Within r2SCAN meta-GGA, a Zn atom (bonded to 4 O at 1.91 to 2.02 Å) in amorphous InGaZnO4 (defect-free, quenched sample 3) (remark: such values missed their lab check; a learned potential made the glass) is found to have a quadrupole coupling C_Q of ⁶⁷Zn of 13.2 MHz and a field-gradient asymmetry η of 0.57.